DFT results

* Pd3Si (Pnma), temperature: 300, doping: 20: a constant relaxation time in r2SCAN with spin-orbit coupling Seebeck coefficient with 10²⁰ electrons per cm³ at 300 K from the bands alone -7 μV/K, Seebeck coefficient with 10²⁰ holes per cm³ at 300 K from the bands alone -7 μV/K
* sulvanite Cu3NbS4 (P-43m), temperature: 300, doping: 20: a constant relaxation time in r2SCAN with spin-orbit coupling Seebeck coefficient with 10²⁰ electrons per cm³ at 300 K from the bands alone -230 μV/K, Seebeck coefficient with 10²⁰ holes per cm³ at 300 K from the bands alone 202 μV/K
* orthorhombic BaSi2 (Pnma), temperature: 300, doping: 20: a constant relaxation time in r2SCAN with spin-orbit coupling Seebeck coefficient with 10²⁰ electrons per cm³ at 300 K from the bands alone -177 μV/K, Seebeck coefficient with 10²⁰ holes per cm³ at 300 K from the bands alone 129 μV/K
* TiSe5 (Cmcm), temperature: 300, doping: 20: a constant relaxation time in r2SCAN with spin-orbit coupling Seebeck coefficient with 10²⁰ electrons per cm³ at 300 K from the bands alone -121 μV/K, Seebeck coefficient with 10²⁰ holes per cm³ at 300 K from the bands alone 41 μV/K